Calculated properties

Task: estimate the r²SCAN result for RaO₂ in I4/mmm, No. 139.
Answer: formation energy from the elements -1.97 eV/atom

Task: estimate the r2SCAN+rVV10 result for Be₂₄Hf₂₃Zr₂Te₂₄ in Pmm2, No. 25.
Answer: formation energy from the elements -0.63 eV/atom